Calculated properties

Calculations on the band of the umbrella of CH3 bonded to N (mixed with the antisymmetric deformation of CH3 bonded to N; 3 modes per cell) at the reacting site before the step NMe2* + H* → HNMe2 (earlier: HNMe2 dissociates at a bond to H) on bare Ir(111) (1.0 nm² cell) with r2SCAN+rVV10 yield a contribution of the assigned motion to the band of 67 %. With harmonic transition-state theory on r2SCAN+rVV10//rev-vdW-DF2, we obtain for CC(O)O* dissociation into CO2* and C* on Rh(100) (remark: the same calculation in rev-vdW-DF2 missed its lab check on barriers) a log10(k1/s⁻¹), forward step, T = 200 °C of 10.0, a log10(k1/s⁻¹), forward step, T = 300 °C of 10.7, a log10(k1/s⁻¹), forward step, T = 400 °C of 11.1 and a log10(k_rev/s⁻¹) at 300 °C, per site at unit coverages of 0.3. With HISS, we obtain for a (V_O + 2H) defect near the interface of Al2O3 with the GaN(0001) substrate (0.8 Å from the Ga-face GaN (0001) interface (interface 1) into the amorphous Al2O3) (remark: one site in one model; a metastable level in HSE06; the passivant doesn't stay bonded at the defect; a nearby site is lower; a lower state of another sort isn't counted; the same calculation in HSE06 missed its lab check) a thermodynamic charge transition level ε(+4/+3) referenced to the GaN valence band maximum of 2.02 eV. Calculations on carbon on the oxygen site in α-Al2O3 (total magnetic moment 0 μB for q = +6 and 1 μB for q = +5, metastable configuration at q = +6) with HISS (remark: it has rearranged away from the named sites; one charge is never the lowest (negative U); the same atoms are lower as another defect; an unsure charge correction; such values missed their lab check) yield an emission linewidth at 0 K for electron capture by the +6 charge state of 0.85 eV.